DFT results

* amorphous indium gallium zinc oxide with an atomic ratio of In:Ga:Zn = 5:1:6, In atom (bonded to 5 O at 2.08 to 2.28 Å), defect-free, melt-quenched sample 3: LAK on r2SCAN geometries (remark: such values missed their lab check, which had only other elements; a learned potential made the glass) ¹¹⁵In NMR quadrupolar coupling parameter C_Q -266 MHz
* [Rh(OH)(H2O)5]²⁺(aq) ⇌ [Rh(OH)2(H2O)4]⁺(aq) + H⁺(aq): PBE0-D3(BJ)/SMD//B3LYP-D4 with no outer waters and a literature proton hydration energy (remark: the same calculation in ωB97M-V/SMD missed its lab check; the method's mean absolute error on like measurements is 4.1 log units) −log Ka at 25 °C 1.6
* a-SiO2 with an OH site density of 4.1 sites/nm², reaction O-[C4H12NSi]* + Ru(dmpd)2 → O-Ru(dmpd)* + [C4H12NSi]dmpd (Ru(dmpd)2 = bis(2,4-dimethylpentadienyl)ruthenium) at a full inhibitor layer of bis(dimethylamino)dimethylsilane (bound by SiMe2(NMe2)2 + H* → SiC4H12N* + C2H7N; 2.1 per nm²), 1.45 nm² supercell, gas pressure 10 Pa: transition-state theory on rev-vdW-DF2//r2SCAN+rVV10 (remark: not checked against measurements; a higher saddle may lie on the way; a spectator ligand has slipped on or left its metal; one patch of a glass that a learned potential made; the slab has a lower form; with estimated vibrations) log10 of the first-order rate constant for reaction of the adsorbed species, in s⁻¹, at 250 °C -31.7
* a-InGaZnO4 model prepared by cooling at 270 K/ps, In atom (with a share of the trapped electrons; neighbours O at 2.10, 2.14, 2.27, 2.28 and 2.35 Å; nearest metal Ga at 3.02 Å; 2.06 Å from the defect) at an O vacancy (charge 0; the missing O was bonded to 2 In and 1 Ga; nearest metals In at 1.7 Å, In at 2.1 Å, Ga at 2.4 Å, Ga at 3.1 Å and Ga at 3.4 Å): HSE06 on r2SCAN geometries (remark: such values missed their lab check, which had only other elements; a learned potential made the glass; the structure isn't a minimum in HSE06; the sign means little, as η is near 1) ¹¹⁵In NMR quadrupolar coupling parameter C_Q -239 MHz, quadrupolar asymmetry parameter ηQ 0.87
* Ge, P_i, in the lowest-energy configuration along its migration path: HSE06 (remark: a rival form or path lies close; the same calculation in r2SCAN missed its lab check) lowest eigenvalue of the elastic dipole tensor in charge state +1, with the Fermi level at the VBM (positive for lattice expansion) 7.0 eV, second-largest principal value of the elastic dipole tensor Pij at q = +1 with the Fermi level at the valence band edge (positive sign for expansion) 9.5 eV, largest elastic dipole eigenvalue at charge +1, Fermi energy at the valence-band maximum (positive if the lattice expands) 18.3 eV
* amorphous indium gallium zinc oxide with an atomic ratio of In:Ga:Zn = 4:1:1, O atom (bonded to 3 In and 1 Ga; 2.52 Å from the defect) at an O vacancy holding one H (charge -1; as H on metal; the missing O was bonded to 4 In; nearest metals In at 1.8 Å, In at 2.0 Å, In at 2.6 Å, In at 2.8 Å and In at 3.4 Å): r2SCAN (remark: such values missed their lab check; a learned potential made the glass; it may ionize in a larger cell; metals trap two of the electrons, and in HSE06 such forms are almost never as stable as charge +1) electric quadrupole coupling constant C_Q of the O-17 nucleus -1.87 MHz, quadrupolar asymmetry parameter ηQ 0.58
* the gas-phase dissociative ionization e⁻ + IrOF → IrF + O⁺ + 2 e⁻: r2SCAN-D4//ωB97X-D3(BJ) (remark: not checked against measurements; includes a large, rough spin-orbit shift) thermochemical onset at 0 K 19.73 eV
* the reaction 6 MoOCl3(g) → Mo(s) + 4 MoOCl4(g) + MoO2Cl2(g): ωB97M(2) with measured sublimation enthalpies (remark: the same calculation in ωB97M-V missed its lab check) reaction enthalpy ΔH at T = 298 K 0.04 eV
* gas-phase dissociation SiH(NEt2)2 → SiH(NEt2) + NEt2: B2GP-PLYP-D3(BJ)//ωB97X-D3(BJ) (remark: not checked against measurements) dissociation energy at 0 K 2.21 eV
* monoclinic (P21/c) HfO2 where Gd and Si occupy 6.25% and 3.12% of the cation sites and compensating vacancies occupy 1.56% of the O sites, cell and ions relaxed to zero stress, single Hf29Gd2SiO63 SQS cell: r2SCAN+rVV10 mass density ρ 9.743 g/cc, ω_eff of the polar phonons 337 cm^-1
* (2×2)-O/Ru(0001) (0.25 ML, hcp hollow), Si atom (bonded to N and 3 C) of intact adsorbed SiMe3(NMe2), at a coverage of 0.99/nm²: PBEsol ΔSCF on r2SCAN+rVV10 geometries (remark: not checked against measurements; the hole is probably overscreened in this small cell) core-level Si 2p3/2 binding-energy shift (relative to Si bonded to N and 3 C in gaseous SiMe3(NMe2), after adding the adsorbate-free surface's work function) 0.04 eV
* the aqueous equilibrium [TaOF3(OH)(H2O)]⁻ ⇌ [TaOF3(OH)2]²⁻ + H⁺: DLPNO-CCSD(T)/CBS//B3LYP-D4 plus ωB97M-V/SMD solvation with no outer waters and a literature proton hydration energy (remark: the same calculation in ωB97M-V/SMD missed its lab check; the method's mean absolute error on like measurements is 4.4 log units) −log Ka at 25 °C 12.1
* one K atom on free-standing monolayer h-BN with a 21.8° tilt boundary of pentagons and heptagons, with B-B bonds: rev-vdW-DF2 on r2SCAN+rVV10 geometries (remark: not checked against measurements) Ea for penetration of the sheet from above, from the landing site 8.21 eV, Ea for penetration of the sheet from below, from the landing site 8.08 eV
* Te-substituted Pca2₁ ZrO2, 3.12% of cation sites, unstressed, one Zr31TeO64 SQS, uniform polarization inversion, polar → tetragonal → reversed polar: HSE06 on r2SCAN+rVV10 geometries (remark: not checked against measurements) polarization switching barrier 52.4 meV per formula unit
* the gas-phase ion-pair formation e⁻ + Ti(vinyl)Cl3 → TiCl3⁻ + C2H3⁺ + e⁻: B2GP-PLYP-D3(BJ)//ωB97X-D3(BJ) (remark: not checked against measurements) thermochemical onset at 0 K 9.31 eV
* PdMgCa [Pnma], r²SCAN geometry, b < a < c setting: r2SCAN+SOC + Boltzmann transport with a constant mean free path (remark: the same calculation in r2SCAN missed its lab check) ordinary Hall coefficient for B ∥ a and ωcτ ≪ 1 at 295 K (RH < 0 for electrons) -1.86 ×10⁻¹⁰ m³/C, 295 K ordinary Hall coeff. (low field, B along b, − for electrons, + for holes) 0.090 ×10⁻¹⁰ m³/C, ordinary Hall coefficient R0 in the low-field limit (T = 295 K, H ∥ c, negative for electrons) -0.859 ×10⁻¹⁰ m³/C, ordinary RH at 295 K (low-field limit, directional average, negative if electron-like) -0.878 ×10⁻¹⁰ m³/C